Calculated properties

* P63/mmc WSe2(0001) covered by Pnma GeSe(100), coincidence cell 2: r2SCAN+rVV10 work of separation W_sep 0.393 J m⁻², minimum distance across the interface d_min 3.41 angstrom, interfacial dipole energy 0.0568 eV
* Cmcm Sr3Sn2O7(100) covered by Fm-3m Pt(100): r2SCAN+rVV10 minimum distance across the interface d_min 2.21 angstrom, interfacial dipole energy 3.63 eV